First-principles data

According to r2SCAN+rVV10, BaSr2Ir in Cm has a states at Fermi level with spin-orbit coupling of 0.55 per eV per atom.

At the r²SCAN level, Cr2VTe4 in C2/m shows a states at Fermi level with spin-orbit coupling of 0.34 per eV per atom.